Simulation summary

DFT-r2SCAN run on NbSi2Zr2 (space group P4/mbm) (remark: metallic, and in good metals electrons carry most of the heat) finished: electronic thermal conductivity LσT at 300 K (Wiedemann–Franz) = 51 W m⁻¹ K⁻¹, K/μ = 1.43, longitudinal wave speed cL = 7.03 km/s, speed of sound (transverse waves) = 4.23 km/s, mean sound speed = 4.67 km/s, TD = 533 K, glass limit of κ_lat = 1.3 W m⁻¹ K⁻¹
r²SCAN+U run on CaFeO14P4V (space group P1) finished: opposite-spin valence band edge below the VBM = 1.73 eV, opposite-spin conduction band edge above the CBM = 1.62 eV
r²SCAN+rVV10 shifted to the HSE06 gap run on CuK2Sb (space group Cmcm) finished: refractive index at 589 nm for light polarized along a = 2.68, refractive index n along [010] at λ = 589 nm = 3.25, RI at 589 nm (along c) = 3.27
DFT-r2SCAN run on C2HN3 (space group Cmc21) finished: bulk modulus K = 276 GPa; vs measured: bulk modulus = 258 GPa (defect wurtzite)
DFT-r2SCAN run on Ca3Pd4Al4 (space group I-43m) finished: calculated band gap = 0.0 eV
DFT-r2SCAN run on BiC2GeHf4 (space group P-6m2) finished: nearest-neighbour Hf–C distance = 2.28 Å, nearest-neighbour Hf–Ge distance = 2.85 Å, nearest-neighbour Hf–Bi distance = 3.10 Å
r²SCAN shifted to the HSE06 gap run on calcium tellurate (CaTeO4) (space group P2_1/c) finished: static index of refraction (electronic only) = 1.89, high-frequency relative permittivity = 3.58, n at 589 nm = 1.93, birefringence in the long-wavelength limit = 0.063, double refraction for 589 nm light = 0.061, νd = 33
DFT-r2SCAN run on CrNb2Sb5Ti8 (space group I422) finished: calculated band gap = 0.0 eV
DFT-HSE06 run on YbCrTeO6 (space group P-31c) finished: calculated direct gap Eg^dir = 3.61 eV
DFT-r2SCAN run on Ti6VTe2 (space group P-62m) finished: Te 5p PDOS per atom integrated over occupied states = 4.4, barycentre of the filled part of the Te 5p band referenced to the Fermi energy = -5.25 eV
DFT-r2SCAN run on sodium tetrahydroxocuprate (Na2Cu(OH)4) (space group Pna2_1) finished: energy above hull (E_hull) = 0.0 meV/atom, crystal binding energy relative to isolated atoms = 3.66 eV/atom, D_calc = 2.97 g/cm^3
DFT-r2SCAN run on CoNi (space group Pnma) finished: ⟨ε2^inter⟩ (800–2500 nm) = 37
DFT-r2SCAN run on Ba2MgPd3Sn4 (space group P-4m2) finished: wavelength at the reflectance minimum = 450 nm, minimum reflectance of the dip = 28 %
DFT-r2SCAN run on PPt5V (space group P4/mmm) finished: V 3d partial density of states at the Fermi level per eV per V atom = 1.25, Pt 5d partial density of states at the Fermi level per eV per Pt atom = 0.24, P 3p partial density of states at the Fermi level per eV per P atom = 0.13
DFT-r2SCAN run on CuNi4Y (space group Cmmm) finished: mean atomic volume = 13 Å^3/atom
r²SCAN shifted to the HSE06 gap run on Ca2CdNpO6 (space group R3) finished: photon energy at which the direct absorption coefficient reaches 1 μm⁻¹ = 4.59 eV, calculated offset of the absorption onset above the band gap = 0.77 eV, photon energy at which the direct absorption coefficient reaches 10 μm⁻¹ = 4.78 eV, direct absorption coefficient at 589 nm = 0.00 per μm, maximum theoretical PV efficiency for a 0.5-micrometer-thick absorber (direct absorption only) = 0.0 %